Calculated properties

crystal; symmetry; method; static dielectric constant
tetragonal TbBi₂O₄I; P4/mmm; r²SCAN; 26
monoclinic KCrP₂S₇; C2; r2SCAN and HSE06; 10